With HSE06 ΔSCF on r2SCAN geometries, we obtain for the O atom (of those within 4 Å) whose 1s level changes most at interstitial H (charge -1) in low-density non-crystalline InGaZnO4 (mass density 5.53 g/cm³) (remark: not checked against measurements; a learned potential made the glass; some sites include a lasting rearrangement of the glass; most sites probably have a lower form) a scatter (1σ) of the core-level O 1s binding-energy shift (over 31 sites) of 0.33 eV.